Calculated properties

Q: What does ωB97M-V/SMD//B3LYP-D4 give for the first intermediate in the aqueous cleavage of the Si-Ge bond of Si(GeH3)F2-GeH3 (a cluster model of SiGe) by water (3 further explicit waters, in pure water, associative path; at this point: adduct)?
A: The Wiberg index of the scissile Si–Ge bond to the leaving group is 0.90, the IAO net charge q(Si) of the central atom is 1.25 e, the net atomic charge of the leaving Ge from IAO population analysis is 0.15 e and the Wiberg bond index of the newly formed Si–O bond is 0.65.

Task: estimate the ωB97M-V/SMD//B3LYP-D4 result for the TS3 structure on the aqueous-phase pathway for Si–Ge scission of Si(GeH$_{3}$)$_{3}$-GeH$_{3}$ (a molecular model of SiGe) by the HF$_{2}$⁻ anion (3 further explicit waters, etchant at 1 mol/L, associative path; at this point: H transfer).
Answer: Wiberg index of the scissile Si–Ge bond to the leaving group 0.04, IAO net charge q(Si) of the central atom 0.61 e and net atomic charge of the leaving Ge from IAO population analysis -0.10 e